{"formula": "BiSe4Ta", "case": "freestanding sheet", "xc": "r2SCAN", "WF [eV]": 5.70}
{"formula": "HfNbC2", "sg": "R-3m", "case": "B substituting for C, 1 in 14", "xc": "PBE", "density of electronic states g(E) within roughly 0.4 eV on either side of the Fermi level [states/eV per atom]": 0.307}
{"formula": "AlIn3N10Sc6", "sg": "Pm", "xc": "PET-MAD-S 1.6 (machine-learned potential)", "VRH shear modulus G [GPa]": 131.1, "VRH Young's modulus [GPa]": 322.7, "maximum zone-centre phonon frequency ω_max of the modelled cell [cm⁻¹]": 722.4, "ΔE_mix vs. R-3m Sc3In2N5 and R-3m Sc3Al2N5 [meV per atom]": 22.22, "Poisson's ratio (Hill)": 0.231, "longitudinal sound speed in the polycrystalline material [km/s]": 8.107}
{"formula": "Ge3N8Si2Sn", "sg": "Pm", "case": "neutral Ge monovacancy (site 3 of 3), 28-atom supercell, elemental reference states", "xc": "r2SCAN", "E_f [eV]": 9.00}
{"formula": "Al4In3Sr11", "sg": "Fm-3m", "case": "neutral Sr monovacancy (14-fold site), 36-site supercell", "xc": "WC", "density of electronic states g(E) within roughly 0.4 eV on either side of the Fermi level [states/eV per atom]": 0.676}
{"formula": "vacancy-ordered double perovskite Cl6Cs2Te(111)", "case": "12.5 Å thick layer", "xc": "PBEsol", "electron affinity χ [eV]": 3.37}
{"formula": "SnGe2Se2Te", "sg": "P3m1", "case": "(11-20) surface, 8.3 Å film", "xc": "HSEsol", "theoretical lowest direct band-gap energy E_dir [eV]": 1.284}
{"formula": "ClCsI2Sn", "sg": "P4/mmm", "xc": "PBEsol", "Debye temperature (elastic) [K]": 139.9}